First-principles data

low-density amorphous structure of InGaZnO4 at 5.24 grams per cubic centimetre, Ga atom (neighbours O at 1.80, 1.85, 1.87 and 1.99 Å; nearest metal Zn at 2.86 Å; 2.53 Å from the defect) at an O vacancy (charge +2; the missing O was bonded to 1 In, 1 Ga and 1 Zn; nearest metals In at 1.8 Å, Zn at 2.1 Å, Ga at 2.5 Å, Zn at 2.8 Å and Zn at 3.1 Å) by r2SCAN ΔSCF (remark: not checked against measurements; a learned potential made the glass; includes a lasting rearrangement of the glass; without the cell's charged background, about 0.2 eV higher per unit of positive charge) → ΔBE(Ga 2p) relative to the Ga mean in the defect-free film 0.48 eV